gaseous Ni(EtCp)(OH)⁻, doublet, anion of: (ethylcyclopentadienyl)(hydroxo)nickel
functional: ωB97X-D3(BJ)
zero-point energy E_ZP: 4.107 eV

oxygen interstitial defect in a-Ga-Zn-O, Ga/Zn = 1/2, peroxide site, bond lengths at q = 0: O–Zn 1.92 and 2.08 Å on one end, O–Ga 1.88 Å and O–Zn 2.03 Å on the other
functional: HSE06 hybrid DFT
remark: a learned potential made the glass; not checked against measurements, and a related check on crystals missed; a single hole may be bound too weakly; one site in one model; includes a lasting rearrangement of the glass
(1-/2-) double acceptor level below the conduction band: 1.52 eV
(1-/2-) double acceptor level above the valence band: 1.04 eV

loss of neutral C2H4 on electron ionization of gas-phase Ni(C2H4) to leave Ni⁺ and 2 free electrons
functional: CCSD(T)//ωB97X-D3(BJ)
remark: not checked against measurements; a large triples correction
thermodynamic threshold (T = 0 K): 9.22 eV

Ru(0001) with 4.0 F per nm² on its terrace, etch step *RuO + *F → RuOF(g) (the Ru is an adatom, and takes F from the terrace), 1.01 nm² cell
functional: rev-vdW-DF2//r2SCAN+rVV10
remark: not checked against measurements; a structure isn't fully relaxed
ΔE_reaction (product adsorbed, most stable form found): -0.57 eV

alpha-quartz SiO2(0001) bearing 9.7 geminal silanol groups per square nanometer, O atom (bonded to Mo) of intact adsorbed MoOCl4, adsorption density 0.70 nm⁻²
functional: r2SCAN ΔSCF on r2SCAN+rVV10 geometries
remark: not checked against measurements
initial-state O 1s chemical shift referenced to Mo-bonded O in the free MoOCl4 molecule: -0.17 eV

amorphous indium gallium zinc oxide with an atomic ratio of In:Ga:Zn = 4:2:3, O atom (of a hydroxyl; neighbours Ga at 1.96 Å (which has 3 O), Zn at 1.99 Å (4 O), In at 2.30 Å (5 O); H at 1.035 Å; 1.04 Å from the defect) at an O vacancy holding two H (charge +2; as one H on metal and a hydroxyl; the missing O was bonded to 2 In and 2 Ga; nearest metals Ga at 1.8 Å, Ga at 2.2 Å, In at 2.4 Å, In at 2.5 Å and Zn at 3.5 Å)
functional: HSE06 ΔSCF on r2SCAN geometries
remark: a learned potential made the glass; without the cell's charged background, about 0.2 eV higher per unit of positive charge
O 1s XPS binding energy shift vs. the mean over O atoms in the defect-free film: 1.93 eV

amorphous Si3N4, surface groups: 4.3 NH2/nm² + 4.3 NH/nm², reaction N-H* + WF6 → N-WF5* + HF at a full inhibitor layer of acetylacetone (enol) (bound by Hacac + NH2* → C5H7O2* + NH3; 3.4 per nm²), 1.16 nm² supercell, gas pressure 10 Pa
functional: transition-state theory on rev-vdW-DF2//r2SCAN+rVV10
remark: not checked against measurements; a structure isn't fully relaxed; from a constrained structure, not a true saddle; its edge-sharing tetrahedra may be unusually reactive; its electronic state is in doubt; one patch of a glass that a learned potential made; the slab has a lower form; with estimated vibrations
base-10 logarithm of the unimolecular rate constant from the adsorbed state in s⁻¹ at 400 °C: -15.6

Ru at the bcc Mo Σ9 (221)[1-10] symmetric tilt GB, one impurity atom per 0.89 nm²
functional: RPBE
remark: only its sign in r2SCAN was checked against measurements
Rice-Wang change in work of separation per solute atom, solute at its most stable site on either fracture surface (negative if embrittling): 0.44 eV

substitutional Sr on the Hf site with a paired O vacancy at the 180° domain boundary on the (010) plane in polar Pca2₁ HfO2, wall propagation by O passage through the cation plane, tetragonal mode flipped with zero polar-layer shift (local Pbca stacking), total defect charge 0, sites (0, 0, 0) and (0.25, -0.25, -0.25) of the nonpolar prototype cell, 3-fold O site, areal pair density 1/(53 Å²)
functional: HSE06 on r2SCAN+rVV10 geometries
remark: not checked against measurements
energy barrier for moving the defect-free domain wall over the same wall area: 0.930 eV

α-aluminum(III) oxide [R-3c], mercury-on-aluminum substitution (HgAl), charge-state-specific ground-state geometry
functional: HSE06 hybrid DFT
remark: not checked against measurements
lowest principal value of the elastic dipole tensor for q = -1, E_F = E_VBM (positive = expansive): 12.1 eV
middle eigenvalue of the elastic dipole tensor, charge state -1, E_F at the valence band maximum (positive for lattice expansion): 29.0 eV
largest principal value of the elastic dipole tensor in charge state -1 with the Fermi level at the VBM (positive for lattice expansion): 29.0 eV

reaction cyclo[CH(SiI)CHCHCHCH]* → cyclo[CH(Si)CHCHCHCH]* + I* on Si-terminated CoSi2(111)
functional: r2SCAN+rVV10//rev-vdW-DF2
remark: the same calculation in rev-vdW-DF2 missed its lab check
E_TS − E_IS, with the adsorbed reactant as initial state: 0.37 eV

model 2 of the a-SiO2/a-InGaZnO4 interface with a nearby oxygen vacancy, 3-coordinated site (all Ga) in amorphous InGaZnO4, 4.2 Å away from interface 1
functional: HISS
remark: one site in one model; a metastable level in HSE06; the glass itself may hold the carrier; the same calculation in HSE06 missed its lab check
+1/0 CTL referenced to the VBM of amorphous InGaZnO4: 2.86 eV

single Mn atom on freestanding 1H-WS2 monolayer with two adjacent S column vacancies (four S atoms missing)
functional: r2SCAN+rVV10
remark: this method missed its lab check
E_b at the lowest-energy site, relative to the free atom (positive = bound): 3.21 eV
energy at the top of the pass-through barrier, relative to the atom far from the sheet: -0.49 eV
lowest-energy-site energy with respect to bulk manganese: 0.25 eV
transition-state energy for passing through the sheet, relative to bulk Mn: 2.97 eV
relative energy of the deepest site (zero: adatom on pristine sheet): -2.58 eV
ΔE_TS for passing through the sheet (ref. adatom on pristine sheet): 0.14 eV

clean Si(001)-2×1, reaction AsH3(g) → AsH2* + H* (dissociative adsorption; AsH2 goes to the Ga atom and H to the Si atom) at the two atoms of one dimer (bare Si and bare Ga), 2.36 nm² cell
functional: rev-vdW-DF2//r2SCAN+rVV10
remark: r2SCAN+rVV10 missed its lab check on barriers; a lower path may exist; the adsorbed state is at another site
activation barrier from the adsorbed state: 0.82 eV

oxygen vacancy with incorporated nitrogen near the interface between amorphous HfO2 and the amorphous InGa3Zn2O8 beneath it, 1.0 Å into the a-HfO2 from interface 1
functional: r2SCAN meta-GGA
remark: one site in one model; includes a wider rearrangement of the stack; a lower structure may be missing; not checked against measurements
binding energy E_b referenced to an isolated N atom, positive for a bound state, with the defect charge unchanged at +2: 1.97 eV
E_b(N) at E_F = E_V of a-InGa3Zn2O8 (vs. free N atom, E_b > 0 means bound): 4.94 eV
E_b(N) at E_F = midgap of a-InGa3Zn2O8 (vs. free N atom, E_b > 0 means bound): 3.23 eV
E_b(N) at E_F = E_C of a-InGa3Zn2O8 (vs. free N atom, E_b > 0 means bound): 2.92 eV

ion-pair process e⁻ + RuCl2(CO)2 → [RuCl2(CO)]⁻ + [CO]⁺ + e⁻ (gas phase)
functional: PBE0-D3(BJ)//ωB97X-D3(BJ)
remark: not checked against measurements
thermodynamic threshold (T = 0 K): 12.60 eV

S penetration into Rh(111), 1.8 S nm⁻², initial state: lowest-energy site ≤ 2.15 Å deep, final state: lowest-energy site 2.15–4.3 Å deep
functional: rev-vdW-DF2
remark: not checked against measurements; a host atom moved far off its site; the saddle leads to a state with a displaced host atom
energy barrier for the entire pathway, neglecting zero-point vibrational energy: 2.85 eV

amorphous InGaZnO4 cooled from the melt at 3 K/ps, O atom (bonded to 3 In and 1 Ga at 2.05 to 2.45 Å), defect-free, melt-quenched sample 8
functional: r2SCAN with semicore states
remark: such values missed their lab check; a learned potential made the glass
¹⁷O C_Q: 1.82 MHz

amorphous In-Ga-Zn oxide (In:Ga:Zn = 1:1:2), O atom (neighbours Ga at 1.82 Å (which has 4 O), Zn at 1.90 Å (5 O), Zn at 2.03 Å (4 O), Zn at 2.22 Å (5 O)), defect-free, quenched sample 4
functional: LAK ΔSCF on r2SCAN geometries
remark: not checked against measurements; a learned potential made the glass
O 1s XPS binding energy shift vs. the mean over O atoms in the defect-free film: -0.53 eV

L12 scandium trialuminide, magnesium-on-aluminum substitution (MgAl)
functional: RPBE
remark: not checked against measurements
algebraically smallest eigenvalue of P_ij, the elastic dipole tensor (positive if the crystal expands): 3.1 eV
middle principal value of the elastic dipole tensor P_ij (positive = expands the crystal): 3.3 eV
largest principal value of the elastic dipole tensor (positive for lattice expansion): 3.3 eV

SiCl2I* → SiClI* + Cl* step on the Ni-terminated δ-Ni2Si(100) slab (axes b < a < c)
functional: RPBE//rev-vdW-DF2
remark: a bond is so stretched that an adsorbate may be little more than its pieces
E_TS − E_IS, with the adsorbed reactant as initial state: 0.27 eV

indium monoarsenide (InAs) [F-43m], 1/2[1-10](111) slip, shuffle set, 3% compressive strain normal to the slip plane, including work against the constant normal stress
functional: PBEsol on r2SCAN geometries
remark: not checked against measurements
unstable SFE with out-of-plane relaxation only: 724 mJ/m²

O2 molecule at an interstitial site in amorphous InGaZnO with an In:Ga:Zn ratio of 5:1:3
functional: HSE06 hybrid DFT
remark: a learned potential made the glass; not checked against measurements, and a related check on crystals missed; the sites that gave a value needn't be typical
standard deviation over sites beside voids of the effective correlation energy U: 0.24 eV

clean Cu(111) surface, reaction SiMe(NMe2)3 → C7H20N3Si* + H* (by C-H scission; SiMe(NMe2)3 = tris(dimethylamino)(methyl)silane), 0.88 nm² supercell
functional: rev-vdW-DF2//r2SCAN+rVV10
remark: r2SCAN+rVV10 missed its lab check on barriers
E_a from the adsorbed state: 0.74 eV
ΔE‡ relative to the separated reactants: 0.14 eV